Simulation summary

Calculations on dissociative electron attachment to gas-phase GeCl3(O2CH) yielding Cl⁻ and GeCl2(O2CH) with B2GP-PLYP-D3(BJ)//ωB97X-D3(BJ) (remark: not checked against measurements) yield a minimum energy thermochemically required for the reaction at 0 K of 0.27 eV. Calculations on the gas-phase dissociative electron attachment e⁻ + Mo(iPrCp)2H2 → Mo(iPrCp)H2⁻ + iPrCp with PBE0-D3(BJ)//ωB97X-D3(BJ) (remark: not checked against measurements; the double hybrid and the other functionals disagree; a ground state's spin is unsure) yield a minimum energy thermochemically required for the reaction at 0 K of 3.85 eV. With ωB97M-V//ωB97X-D3(BJ), we obtain for the electron-induced dipolar dissociation of gaseous SbFBr2 into F⁻ and SbBr2⁺ (remark: not checked against measurements) a minimum energy thermochemically required for the reaction at 0 K of 9.32 eV. Calculations on the gas-phase dissociative electron attachment e⁻ + Si(OtBu)3 → Si(OtBu)2 + OtBu⁻ with B2GP-PLYP-D3(BJ)//ωB97X-D3(BJ) (remark: not checked against measurements) yield a minimum energy thermochemically required for the reaction at 0 K of 1.23 eV.